crystal, space group, method, remark, result
pyrite-type SnO2, Pa-3, GGA-PBEsol, doubtful, hole mass (harmonic mean over directions) 2.850 m_e
AgCuPtSn, "F-43m, no. 216", MACE-MPA-0 (machine-learned potential), -, energy of formation -0.12 eV per atom